Calculated properties

formula; space group; method; density of states within about 0.2 eV of the Fermi energy [states/eV per atom]
orthorhombic Ca2LaSe3; Immm; MS-PBEl; 0.360